Task: estimate the HSE12 result for the neutral nickel self-interstitial in BaNi₄Au₈ in I4/mmm, no. 139 (26-atom simulation cell).
Answer: N(E) within ~0.4 eV of EF 0.344 states/eV per atom

Q: What does r²SCAN+rVV10 give for the (001) facet of VCr₃ in Cmcm, no. 63 (8.1-Å-thick slab)?
A: The N(E) within ~0.2 eV of EF is 0.871 states/eV per atom.

Q: What does HSE give for the (101̄0) facet of Ba₅Ca in P6̄2m, no. 189 (12.8-Å-thick slab) (remark: doubtful: it includes the strain energy of another functional's geometry)?
A: The surface energy per unit area is 0.33 J/m^2.

Q: What does MS1 give for a zinc-on-cadmium substitution in MgCdHg₂Te₄ in R3m, no. 160 (1 in every 4 substituted)?
A: The theoretical E_LUMO − E_HOMO is 0.065 eV.

Task: estimate the HSE06+D3(BJ) result for Ti₂TeSe₆ in C2/m, no. 12.
Answer: theoretical Eg 0.46 eV

Task: estimate the r²SCAN result for a magnesium-on-platinum substitution in L12 Pt₃Ag in Pm3̄m, no. 221 (1 in every 24 substituted).
Answer: length of lattice vector a 3.970 Å, average distance from the dopant site to its 12 nearest neighbors 2.794 Å and change in average atomic volume 0.167 %

Q: What does rVV10 give for a sheet of V2Pt3S3Se7 in Cm (2 layers) (remark: doubtful)?
A: The electron affinity (EA) is 5.16 eV.

Q: What does DFT-LDA give for Ni₅AsTe₂ in Fmmm, no. 69?
A: The N(E) within ~0.4 eV of EF is 0.751 states/eV per atom.

Q: What does GGA-PBEsol give for Ag₃AuIn₄O₈ in R3̄m, no. 166?
A: The formation enthalpy is -1.06 eV atom⁻¹.

Q: What does HSE give for a neutral hydrogen vacancy (1-fold site) in K₂AlH₅ in P4/mmm, no. 123 (vs. pure elements, 32 atoms/cell)?
A: The formation energy is 1.35 eV.

Q: What does GGA-PBEsol give for the (110) facet of AuAg₅ in P4/mmm, no. 123 (4.1-Å-thick slab)?
A: The surface energy per unit area is 1.16 J/m^2.

Q: What does r²SCAN+rVV10 give for CaNiAsN in P4/nmm, no. 129?
A: The N(E) within ~0.2 eV of EF is 0.415 states/eV per atom.

Q: What does HSE give for the (112̄0) facet of Ru₂Co₃Ni in P3m1, no. 156 (5.2-Å-thick slab) (remark: doubtful: the cells may be in different spin or electronic states, so their differences needn't come from the stated change)?
A: The N(E) within ~0.2 eV of EF is 0.384 states/eV per atom and the near-EF spin polarization is 3.62 %.

Task: estimate the WC result for Rh₄Al in I4/m, no. 87.
Answer: N(E) within ~0.4 eV of EF 0.964 states/eV per atom

Task: estimate the rev-vdW-DF2 result for Sr₂Cu in I4/mmm, no. 139 (remark: doubtful: it includes the strain energy of another functional's geometry).
Answer: formation enthalpy -0.01 eV atom⁻¹

Q: What does mBEEF give for Ta3Mo2Rh in Cmmm (remark: doubtful: it includes the strain energy of another functional's geometry)?
A: The formation enthalpy is -0.34 eV atom⁻¹.

Q: What does r²SCAN give for the (112̄0) facet of Sc₂SnN in P6₃/mmc, no. 194 (6.5-Å-thick slab)?
A: The surface energy per unit area is 1.51 J/m^2.

Q: What does r²SCAN+D3(BJ)-ATM give for a neutral germanium vacancy in Sr₃Ga₃Ge₂TaO₁₄ in P321, no. 150 (46-atom simulation cell)?
A: The total magnetization of the cell is 2 μ_B and the maximum local spin moment is 0.979 μ_B.

Q: What does HSE give for the (110) surface of Pd3Ni2 in C2/c (8.2 Å film)?
A: The net magnetization is 0.58 μB/atom.

Task: estimate the r²SCAN result for a cadmium-on-zinc substitution (next to 4 S) in Mg₂Zn₂S₃Se in R3m, no. 160 (1 in every 8 substituted).
Answer: ΔE_sub 0.28 eV

Task: estimate the r²SCAN+rVV10 result for HgZnTe₂ in Pmn2₁, no. 31.
Answer: cell volume per atom 31.2 Å³/atom

Task: estimate the rev-vdW-DF2 result for a niobium-on-iridium substitution in Ca₄IrO₆ in R3̄c, no. 167 (1 in every 4 substituted) (remark: doubtful: it includes the strain energy of another functional's geometry).
Answer: ΔE_sub -5.95 eV

Q: What does GGA-PBEsol give for NbFeNi₂ in I4/mmm, no. 139?
A: The length of lattice vector a is 3.581 Å, the cell parameter along the c axis is 7.490 Å, the crystal density is 9.200 g/cm^3, the mean nearest-neighbour distance is 2.532 Å and the closest atom–atom distance is 2.532 Å.

Q: What does HSE12s give for the (010) surface of MgRhSi2 in Cmcm (13.4 Å film)?
A: The theoretical Eg is 0.00 eV.